Computed values

DFT-r2SCAN gives gold-site zinc (Zn_Au) (next to 1 Au, 1 In and 6 Sn) in Au2InSn3 (#187) (1 in 12) an electronic DOS in a window of about ±0.4 eV centered on the Fermi energy of 0.415 states/eV per atom.
DFT-r2SCAN predicts that a neutral vacancy on the yttrium sublattice (V_Y) (next to 3 Al, 1 Ga and 7 Y) in Al2GaY8 (#2) (33-atom cell) has an electronic DOS in a window of about ±0.4 eV centered on the Fermi energy of 0.971 states/eV per atom.